{"compound": "O interstitial near the amorphous Al2O3/amorphous InGaZnO4 interface", "system": "2.3 Å from interface 1 in a-InGaZnO4, bonded to 2 O for q = +2 and to 2 Ga + 1 Zn for q = -2", "method": "r²SCAN", "remark": "one site in one model; shallow levels aren't counted; includes a wider rearrangement of the stack; the defect moves or rebonds away from this site", "stable charge with the Fermi level at the VBM of amorphous InGaZnO4 [e]": 2, "stable charge with the Fermi level at the CBM of amorphous InGaZnO4 [e]": -2}
{"compound": "S-decorated O vacancy near the interface of amorphous SiO2 on amorphous InGaZnO4", "system": "at a depth of 1.3 Å in amorphous InGaZnO4 from interface 1", "method": "HISS", "remark": "one site in one model; shallow levels aren't counted; includes a wider rearrangement of the stack", "stable charge with the Fermi level at the VBM of amorphous InGaZnO4 [e]": 4, "stable charge with the Fermi level at the CBM of amorphous InGaZnO4 [e]": 0.00}